Calculations on ZrSi2-type HfGe2 with r²SCAN yield a number of 5d electrons per hafnium atom in filled states of 3.2, an occupied Hf 5d band centre relative to E_F of -3.30 eV, a number of 4s electrons per germanium atom in filled states of 1.3, an occupied Ge 4s band centre relative to E_F of -9.30 eV, a number of 4p electrons per germanium atom in filled states of 2.7 and an occupied Ge 4p band centre relative to E_F of -4.13 eV.
With r²SCAN, we obtain for RhYSbO [No. 129] a mean interband ε″ (800–2500 nm) of 8.3.
With r²SCAN, we obtain for Sc4GaN3 [P63/mmc] a number of 3d electrons per scandium atom in filled states of 1.5, an occupied Sc 3d band centre relative to E_F of -3.21 eV, a number of 4s electrons per gallium atom in filled states of 1.3, an occupied Ga 4s band centre relative to E_F of -5.67 eV, a number of 4p electrons per gallium atom in filled states of 2.3 and an occupied Ga 4p band centre relative to E_F of -1.94 eV.
With HSE06, we obtain for HfTe2S6 [C2/m] a calculated minimum direct energy gap of 1.56 eV, a calculated E_gap with SO coupling of 1.32 eV and a calculated SOC-corrected minimum direct gap of 1.41 eV.
With r2SCAN+rVV10, we obtain for Pu2UNa2Se6 [No. 12] a net magnetization of 1.09 Bohr magnetons per atom.
Calculations on CuIr2Sr2Si3 [No. 38] with r²SCAN yield a calculated E_gap with SO coupling of 0.00 eV.
Calculations on RuGd6Cl10 [No. 2] with r2SCAN+rVV10 yield a number of 5d electrons per gadolinium atom in filled states of 1.7, an occupied Gd 5d band centre relative to the VBM of -3.75 eV, a number of 4f electrons per gadolinium atom in filled states of 7.1, an occupied Gd 4f band centre relative to the VBM of -6.31 eV, a number of 4d electrons per ruthenium atom in filled states of 7.3 and an occupied Ru 4d band centre relative to the VBM of -2.68 eV.
Calculations on C10H14ClN5O4 [No. 11] with r2SCAN+rVV10 yield a number of 2p electrons per carbon atom in filled states of 2.5, an occupied C 2p band centre relative to the VBM of -5.42 eV, a number of 1s electrons per hydrogen atom in filled states of 0.6, an occupied H 1s band centre relative to the VBM of -6.58 eV, a number of 2p electrons per oxygen atom in filled states of 4.7 and an occupied O 2p band centre relative to the VBM of -2.89 eV.